TaO2I (Cmcm), sheet, 1 layer
functional: TASK
mean electron mass: 0.33 m_e

CrB-type niobium monoboride
functional: PBEsol+DMFT
largest lasting moment of a d shell in the paramagnet: 0.083 μB
largest instantaneous moment of a d shell: 1.683 μB
mass enhancement of the quasiparticles: 1.069

Bi$_{3}$SbSe$_{6}$ (P2$_{1}$/m), (010) face, slab thickness = 8.2 Å
functional: DFT (r2SCAN)
theoretical band gap: 1.54 eV

La4ZnAl2 (R-3m)
functional: mBEEF
remark: doubtful: it includes the strain energy of another functional's geometry
energy of formation: -0.27 eV/atom

LaRhAsF (P4/nmm), (101) face, slab thickness = 10.9 Å
functional: hybrid DFT (HSE06)
remark: doubtful: it includes the strain energy of another functional's geometry
surface energy: 0.90 J/m2

TaAgS$_{2}$ (P6$_{3}$/mmc), (10$\bar{1}$0) face, slab thickness = 5.7 Å
functional: hybrid DFT (HSE06)
remark: doubtful
work function: 4.49 eV

InAlPAs (P222$_{1}$)
functional: PET-OMAD-S (machine-learned potential)
shear modulus (Hill average): 31.30 GPa
Young's modulus (Hill average): 81.15 GPa
Poisson's ratio (Hill average): 0.296
Vickers hardness (empirical estimate): 4.727 GPa
longitudinal speed of sound in a polycrystal: 5.027 km/s
transverse speed of sound in a polycrystal: 2.705 km/s

hexagonal yttrium manganese germanide YMn6Ge6 (P6/mmm), (10-11)-oriented surface, 11.6 Å thick layer
functional: DFT (PBEsol)
surface energy: 1.84 J/m2